Computed values

Crystal & Symmetry & Functional & Result \\
\hline
Sc3 Se4 & C2/m & r2SCAN & g(EF) 0.34 per eV per atom \\
Mg1 O12 P3 Ti1 W1 & Cc & r2SCAN+U & incompressibility 131 GPa \\